Simulation summary

We ran r²SCAN on tetragonal Sr3Mg2Zn (No. 123) and found that its reflectivity (450 nm) is 59 %, its reflectivity (550 nm) is 61 %, its reflectivity (633 nm) is 57 % and its reflectivity (650 nm) is 56 %. We ran r²SCAN on RhPd3Cu12 (P4/mmm) and found that its ε″ (interband, 3 eV) is 11 and its ε″ (interband, 5 eV) is 5.8. When Sb-121 Mossbauer data on hexagonal Hf3Zr3AuSb2 (No. 189) is calculated with r²SCAN, the isomer shift at Sb nuclei (InSb standard) is 2.32 mm/s, the quadrupolar coupling constant at the Sb nucleus is -0.64 mm/s, the principal component of the electric field gradient at the antimony site is 1.45 ×10²¹ V/m² and the quadrupole asymmetry parameter for antimony is 0.00. We ran r2SCAN+rVV10 shifted to the HSE06 gap on monoclinic InGa2Te3 (No. 12) and found that its long-wavelength refractive index is 3.02, its ion-clamped dielectric constant is 9.11, its real refractive index (589 nm) is 3.51, its long-wavelength birefringence is 0.032, its Δn(589 nm) is 0.159 and its direct absorption onset at α = 1 μm⁻¹ is 1.75 eV. We ran r²SCAN on tetragonal Mg3Ga2 (No. 127) and found that its electron occupation of the 4s subshell per gallium atom is 1.6, its gallium 4s band centre (filled states only, Fermi level at zero) is -6.26 eV, its electron occupation of the 4p subshell per gallium atom is 3.2 and its gallium 4p band centre (filled states only, Fermi level at zero) is -2.77 eV. We ran HSE on monoclinic La2GeS5 (No. 14) and found that its computed minimum direct band gap is 3.18 eV and its computed energy gap including spin-orbit interaction is 3.01 eV. When monoclinic LaBi3Mn4O12 (No. 6) is calculated with r2SCAN+U, the magnetization is 0.76 T. When orthorhombic BaCl2 (No. 62) is calculated with r2SCAN+rVV10, the c-axis electron effective mass is 0.67 m0, the effective mass of electrons along the crystallographic a axis is 0.71 m0 and the electron effective mass along the b axis is 0.73 m0.